Eu<sub>2</sub>(C<sub>4</sub>O<sub>4</sub>)<sub>2</sub>(C<sub>2</sub>O<sub>4</sub>)·4H<sub>2</sub>O (P2<sub>1</sub>/c, #14) was studied in r2SCAN+rVV10, where its net magnetization equals 0.35 T. Y<sub>3</sub>Mg<sub>4</sub>Cu<sub>2</sub> (C2/m, #12) was studied in DFT-r2SCAN, where its lightness (L*) equals 82, its CIELAB a* equals 0.00, its CIELAB b* equals 4 and its C*<sub>ab</sub> equals 4.